Calculations on rhombohedral Ac₂PtAs [R3̄m, #166] with DFT-r2SCAN yield a magnetization M of 0.00 μB per atom.

Calculations on rhombohedral Sc₂Ni₂Cl [R3̄m, #166] with DFT-r2SCAN yield a calculated density of 4.42 g/cm^3, a cohesive energy of the solid of 4.54 eV/atom and an electronic DOS g(EF) of 0.939 per eV per atom.

Calculations on hexagonal TlAs₄O₆I [P6/mmm, #191] with r2SCAN+rVV10 yield a calculated density of 5.46 g/cm^3, a decomposition energy (negative if stable) of -3 meV atom⁻¹ and a cohesive energy of the solid of 3.97 eV/atom.

Calculations on hexagonal TlZnP₃O₉ [P6̄c2, #188] with DFT-r2SCAN yield a formation energy from the elements of -2.13 eV/atom.

Measurements on PbF2 (Fm-3m) find a formation enthalpy of -676.13 kJ/mol (beta). Calculations on PbF2 [Fm-3m] with DFT-r2SCAN yield a formation energy from the elements of -2.56 eV/atom.

With VASP (PBE+U), we obtain for Al₄Ga₃₂N₃₆ containing phosphorus as an impurity a defect energy level relative to the valence band maximum of 0.07671 eV, a hole-capture barrier energy of 0.0180 eV, a log₁₀ of the hole capture coefficient Cp of -6.61 cm³/s and a PL energy of 3.24 eV.

Calculations on cubic BaRh [Pm3̄m, #221] with DFT-PBE yield a magnetization M of 0.00 μB per atom.

Calculations on PH3 on a Ge–Ge dimer of Ge(100) at +2% strain with PySCF (PBE-D3) yield a binding energy of the undissociated molecule of 0.796 eV, a barrier height for hydrogen transfer of 0.426 eV, a binding energy of the dissociated molecule of 1.88 eV and a dissociation exothermicity of 1.09 eV.

With a learned potential, on slabs that it relaxed and DFT didn't, we obtain for LuYO2Cl2 [P4mm] (face: (0 0 1)) an average surface energy of the equilibrium crystal shape from slabs relaxed with a machine-learned potential rather than DFT of 0.60 J/m2, a surface area share of the dominant form in the equilibrium morphology (slabs relaxed by ML potential, not DFT) of 46 %, a flatness of the Wulff construction from slabs optimized with a machine-learned interatomic potential and not with DFT of 3.26, an equilibrium morphology elongation (slabs optimised with an ML potential, not with DFT) of 1, a Wulff shape sphericity (MLIP-relaxed slabs, no DFT relaxation) of 0.76 and an area fraction of {001} facets in the Wulff shape (MLIP-relaxed slabs, no DFT relaxation) of 46 %.

Calculations on KNa2BN2 [I4/mmm] with DFT-HSE06 yield a theoretical VBM–CBM gap of 3.09 eV.

With DFT-PBE, we obtain for a (211) slab of cubic CrBe₃ [Pm3̄m, #221] (without spin polarization) a surface energy of 3.32 J/m2.

Calculations on monoclinic Na₃ScBr₆ [C2/m, #12] with r2SCAN+rVV10 yield a calculated density of 3.43 g/cm^3, a decomposition energy (negative if stable) of 14 meV atom⁻¹ and a cohesive energy of the solid of 3.50 eV/atom.

Calculations on trigonal CaHf₄C₃Bi₂ [P3̄m1, #164] with r2SCAN+rVV10 yield a formation energy from the elements of -0.80 eV/atom.

With DFT-r2SCAN, we obtain for orthorhombic ErNiB₄ [Pbam, #55] a calculated density of 7.93 g/cm^3, a decomposition energy (negative if stable) of 36 meV atom⁻¹ and an electronic DOS g(EF) of 0.28 per eV per atom.

Calculations on a (110) slab of cubic PdCu₅ [F4̄3m, #216] with DFT-PBE yield a surface energy of 1.18 J/m2.

With DFT-HSE06, we obtain for monoclinic K₂PO₄ [C2/m, #12] a theoretical VBM–CBM gap of 5.92 eV.

With r2SCAN+rVV10, we obtain for cubic yttrium(II) oxide (YO) [Fm3̄m, #225] a magnetization M of 0.00 μB per atom.

With vdW-DF-cx, we obtain for BaSnI [P-3m1] an atomic volume of 41.5 Å³/atom.

With BEEF-vdW, we obtain for Pr3Pd6Ga2 [Im-3m] (compare: mixture) an E_f (BEEF-vdW) of -0.785 eV/atom, a standard deviation σ_BEEF of the formation energy E_f of 0.057 eV/atom, an ensemble error estimate for the energy with respect to the mixture of competing phases of 26 meV atom⁻¹ and a share of ensemble functionals that energetically favor it over the mixture of competing phases of 10 %.

With r2SCAN+rVV10, we obtain for the (210) surface of CsCa(CN)3 [Fm-3m] (remark: perhaps lowered by a distortion) a surface energy of 0.27 J/m2.

With r2SCAN+rVV10, we obtain for a (001) slab of monoclinic RhSbF₈ [C2/m, #12] an E_vac − E_VBM of 8.91 eV.

With r2SCAN+rVV10, we obtain for a neutral S vacancy in Tl2ZrS3 [P21/m] (S-rich) an E_f of 2.90 eV.

Calculations on orthorhombic CaTh₃Ni₄ [Pmmn, #59] (without spin polarization) with r2SCAN+rVV10 yield an atomic volume of 21.3 Å³/atom.

With r2SCAN+rVV10, we obtain for the (112) surface of CdCrO4 [Cmcm] (no spin) an E_vac − E_VBM of 7.69 eV.

With DFT-r2SCAN, we obtain for hexagonal La₂Os₂Cl [P6̄m2, #187] a calculated density of 8.67 g/cm^3, a cohesive energy of the solid of 5.98 eV/atom and an electronic DOS g(EF) of 1.10 per eV per atom.

With DFT-r2SCAN, we obtain for orthorhombic CaAuPb [Pnma, #62] a magnetization M of 0.00 μB per atom.

Calculations on Cs2BaNb2O7 [C2/m] with DFT-HSE06 yield a theoretical lowest direct bandgap of 3.89 eV.

With r2SCAN+rVV10, we obtain for triclinic Hg₂PtCl₇ [P1̄, #2] a formation energy from the elements of -0.73 eV/atom.

With DFT-PBE, we obtain for a (101) slab of tetragonal BaIr₂Sn₂ [P4/nmm, #129] a surface energy of 0.82 J/m2.

Calculations on Al₄₀Ga₆B₂N₄₈ doped with sulfur and strained to −1.5% with HSE (32% exact exchange) yield a ΔE vs. unstrained binaries of 103 meV per cation.

Calculations on chalcopyrite CuAlS2 [I-42d] with DFT-HSE06 yield a formation energy from the elements of -0.99 eV/atom.

Calculations on tetragonal RbBr₂F [P4/mmm, #123] with DFT-r2SCAN yield a theoretical lowest direct bandgap of 1.97 eV.